Calculated properties

strontium dialuminate (SrAl4O7) (No. 15), Ca_Sr center, substitution level 1/4; WC (remark: doubtful: it includes the strain energy of another functional's geometry); substitutional energy: 0.2 eV
CsBiSSe (No. 160); HSE06 hybrid DFT; B_0: 37 GPa